Computed values

| crystal | symmetry | system | method | remark | result | observed |
|---|---|---|---|---|---|---|
| IrF4 | Fdd2 | - | SCAN+rVV10 | - | magnetic moment per atom 0.20 μ_B/atom | - |
| AgSmSe$_2$ | No. 166 | - | r2SCAN+SOC | - | magnetic moment per atom 1.26 μ_B/atom | - |
| As$_2$SSe$_2$ | No. 12 | - | r2SCAN+D4 | - | E$_f$ -0.13 eV per atom | - |
| Hf$_4$N$_3$ | No. 166 | +3% biaxial strain parallel to (0001) | r²SCAN | - | lattice parameter a 3.299 Å; c-axis lattice parameter 30.45 Å; density ρ 13.12 g/cm3; mean nearest-neighbour distance 2.274 Å; shortest bond length from N to its first coordination sphere 2.249 Å; longest N bond length in the first coordination shell 2.316 Å | unstrained Hf4N3 (rhombohedral, R-3m): a = 3.214, c = 31.16 Å |
| wurtzite-derived Zn$_2$PN$_3$ | - | +2% biaxial strain parallel to (001) | PET-OMAD-S (machine-learned potential) | - | strain energy per atom 9.569 meV/atom; direction-averaged in-plane stress σ$_{ip}$ (positive for tension) 7.117 GPa | - |
| C$_7$H$_7$NO$_2$S$_4$ | No. 14 | under 2 GPa pressure | rVV10 | doubtful | CBM effective mass 3.42 m_e | - |
| CuBaOH | No. 129 | - | MACE-MPA-0 (machine-learned potential) | - | lowest Γ-point phonon frequency excluding acoustic modes (imaginary reported as negative) -561.0 cm-1 | - |
| CdGa$_3$ | No. 65 | -1% uniaxial strain parallel to [010] | r²SCAN | - | longest Ga bond length in the first coordination shell 3.168 Å; mean transverse strain ε$_{trans}$ 0.315 % | - |
| C$_4$H$_2$N$_2$O$_4$ | No. 14 | under 4.5 GPa pressure | rVV10 | - | lowest Γ-point phonon frequency excluding acoustic modes (imaginary reported as negative) 105.8 cm-1 | - |
| SrZnSi$_2$O$_6$ | No. 148 | - | HSE | - | average volume per atom 12.0 Å^3/atom | - |
| UNi4Sn | F-43m | - | r²SCAN | doubtful | E$_f$ -0.22 eV per atom | - |
| MnI3 | P63/mcm | spins 90° spiral | LDA | - | largest atomic spin magnetic moment 3.626 Bohr magnetons; relative total energy (ferromagnetic start = 0) 12.36 meV per Mn atom | - |